DFT results

crystal, system, functional, remark, ΔE_diss(0 K) [eV]
gas-phase dissociation SeCl(OMe)⁺ → Se(OMe)⁺ + Cl, -, ωB97M-V//ωB97X-D3(BJ), not checked against measurements, 2.69
gas-phase dissociation Co(O2CH)2⁺ → Co(O2CH) + O2CH⁺ (rearranged), -, ωB97M-V//ωB97X-D3(BJ), not checked against measurements, 2.66
dissociation of rearranged TiOI2⁺ into TiOI and I⁺ in the gas phase, -, ωB97M-V//ωB97X-D3(BJ), "not checked against measurements; unsure, as CCSD(T) disagrees; includes a large, rough spin-orbit shift", 3.67
loss of O⁺ from gas-phase SiOI2⁺ leaving neutral SiI2, -, ωB97M-V//ωB97X-D3(BJ), not checked against measurements, 9.32
gas-phase dissociation InMe⁺ → In + CH3⁺, -, ωB97M-V//ωB97X-D3(BJ), not checked against measurements, 4.55
gas-phase dissociation SnH2(OMe2)⁺ → SnH2 + Me2O⁺, -, ωB97M-V//ωB97X-D3(BJ), not checked against measurements, 3.08
gas-phase dissociation GeMe2(OMe)2⁺ → GeMe(OMe)2 + CH3⁺, -, ωB97M-V//ωB97X-D3(BJ), not checked against measurements, 4.17
the gas-phase dissociation LaCl3(SMe2)⁻ → LaCl3⁻ + Me2S, -, ωB97M-V//ωB97X-D3(BJ), not checked against measurements, 0.44
the gas-phase dissociation isoprene⁺ → CH3CCH2⁺ + C2H3, "parent molecule: 2-methyl-1,3-butadiene", ωB97M-V//ωB97X-D3(BJ), not checked against measurements, 3.57
the gas-phase dissociation SiH3(tBu)⁺ → SiH2(tBu)⁺ + H, -, ωB97M-V//ωB97X-D3(BJ), not checked against measurements, 1.74
Br⁻ formation from gas-phase WBr⁻ by W atom loss, -, ωB97M-V//ωB97X-D3(BJ), "not checked against measurements; includes a large, rough spin-orbit shift; a ground state's spin is unsure", 2.10
dissociation of BBr3⁻ into BBr2 and Br⁻ in the gas phase, -, ωB97M-V//ωB97X-D3(BJ), not checked against measurements, 1.81
gas-phase dissociation TaEtCl4⁺ → TaCl4 + C2H5⁺, -, ωB97M-V//ωB97X-D3(BJ), not checked against measurements, 1.43
gas-phase elimination of atomic oxygen from AsOCl⁺ yielding AsCl⁺, -, ωB97M-V//ωB97X-D3(BJ), not checked against measurements, 3.33
the gas-phase dissociation Te(vinyl)Cl⁺ → TeCl + C2H3⁺, -, ωB97M-V//ωB97X-D3(BJ), not checked against measurements, 2.82
gas-phase dissociation RuCp(allyl)(CO)⁺ → RuCp(allyl) + CO⁺, -, ωB97M-V//ωB97X-D3(BJ), not checked against measurements, 8.98